{"compound": "Hf2TiTe6", "space_group": "P-3m1", "system": "I(Te) (site 1 of 3), 1 out of 24", "method": "r2SCAN+D3(BJ)", "electronic density of states near the Fermi level (within about 0.4 eV) [states/eV per atom]": 0.361}
{"compound": "Pd2In3", "space_group": "P-3m1", "method": "HSE06", "electronic density of states near the Fermi level (within about 0.4 eV) [states/eV per atom]": 0.232}
{"compound": "HfZrTi2N4", "space_group": "R-3m", "system": "O(N) (next to 3 Hf and 3 Ti), 25% O substitution", "method": "r2SCAN+SOC", "electronic density of states near the Fermi level (within about 0.4 eV) [states/eV per atom]": 0.400}
{"compound": "Ta5MoN6", "space_group": "P31m", "system": "V(N)^0 (next to 5 Ta), 36-atom host supercell", "method": "HSE06", "electronic density of states near the Fermi level (within about 0.4 eV) [states/eV per atom]": 0.209}